{"compound": "glassy InGaZnO4", "system": "Zn atom (bonded to 4 O; 2.60 Å from the defect) at interstitial H (charge -1; as a hydroxyl; nearest metals Zn at 2.3 Å, Ga at 2.4 Å, Zn at 2.6 Å, Ga at 2.7 Å and Zn at 2.7 Å)", "method": "HSE06 on r2SCAN geometries", "remark": "such values missed their lab check; a learned potential made the glass; the structure isn't a minimum in HSE06; it may ionize in a larger cell; metals trap two of the electrons, and in HSE06 such forms are almost never as stable as charge +1; includes a lasting rearrangement of the glass", "quadrupole coupling C_Q of ⁶⁷Zn [MHz]": 18.2}
{"compound": "amorphous-state HfOF2", "system": "reaction Hf* + 4 F* + SiCl4(g) → Hf vacancy + HfF3Cl(g) + SiFCl3(g) at a top Hf atom (originally bonded to 6 F), 1.39 nm² cell", "method": "rev-vdW-DF2//r2SCAN+rVV10", "remark": "r2SCAN+rVV10 missed its lab check on which materials etch; one site of one small amorphous model", "overall reaction energy per atom removed [eV]": 1.98}
{"compound": "gas-phase dissociation SnH(OMe)⁻ → Sn(OMe) + H⁻", "method": "ωB97M-V//ωB97X-D3(BJ)", "remark": "not checked against measurements", "dissociation energy at 0 K [eV]": 2.80}
{"compound": "CoF(NH2) → Co(NH2) + F (gas phase)", "method": "r2SCAN-D4//ωB97X-D3(BJ)", "remark": "not checked against measurements; an electronic state is unsure", "bond dissociation energy at 0 K [eV]": 5.50}